DFT results

According to PBEsol, Br substituting for Se in Ti3NSe in Cmcm (1 in 6) has an average DOS within approximately ±0.4 eV of the Fermi level of 0.639 states/eV per atom.
According to PBEsol, the Mg-Pd-Ga compound MgPd₆Ga₈ in R3̄ has an average DOS within approximately ±0.4 eV of the Fermi level of 0.280 states/eV per atom, a Voigt–Reuss–Hill shear modulus of 43.99 GPa, an E_Hill of 118.0 GPa, a second-order elastic constant C11 of 177.9 GPa, a second-order elastic constant C12 of 83.94 GPa and a second-order elastic constant C13 of 87.91 GPa.
At the r²SCAN level, germanium incorporated on the gallium sublattice in Sc₃GaCN in P3̄m1 (substitution level 1/6) shows an average DOS within approximately ±0.4 eV of the Fermi level of 0.490 states/eV per atom.
According to r²SCAN, silver incorporated on the nickel sublattice (site 1 of 4) in Fe-Ni compound FeNi₇ in P6̄m2 (Ag doping level: 3.57%) (remark: doubtful: differences from other cells or methods may come from unequal k-meshes, smearings or other settings) has an average DOS within approximately ±0.4 eV of the Fermi level of 1.181 states/eV per atom, a spin polarisation near the Fermi level of -76.36 % and a net μ_spin per cell of 30.95 μB.
At the r²SCAN-L level, CaPd4Ga2Al in R-3m (remark: doubtful) shows an average DOS within approximately ±0.4 eV of the Fermi level of 0.361 states/eV per atom.
At the r²SCAN level, the Sc-Hf-Zr-Ir compound Sc₃Hf₂ZrIr₆ in Cmmm shows an average DOS within approximately ±0.4 eV of the Fermi level of 0.507 states/eV per atom and a mixing enthalpy with respect to P4/mmm ScHfIr₂ and P4/mmm ScZrIr₂ of 1.735 meV per atom.
According to LDA, cobalt platinum germanide (CoPtGe₂) in P2₁/m has an average DOS within approximately ±0.4 eV of the Fermi level of 0.345 states/eV per atom.
At the r²SCAN level, Ga₄NP₂As in P3m1 shows an average DOS within approximately ±0.4 eV of the Fermi level of 0.051 states/eV per atom.
At the PBEsol level, the La-Ga-Sn compound La₄Ga₃Sn in Pmm2 shows an average DOS within approximately ±0.4 eV of the Fermi level of 1.005 states/eV per atom.
According to r²SCAN, the neutral yttrium vacancy (18-fold site) in Y-Ni-Al compound YNi₂Al₃ in P6/mmm (36-atom simulation cell) has an average DOS within approximately ±0.4 eV of the Fermi level of 0.434 states/eV per atom.
According to r²SCAN+D3(BJ), a neutral Y vacancy in Y3IrAl3SnGe in P3 (27-atom cell) has an average DOS within approximately ±0.4 eV of the Fermi level of 0.230 states/eV per atom.
According to HISS, WRh3 in P63/mmc has an average DOS within approximately ±0.4 eV of the Fermi level of 0.488 states/eV per atom.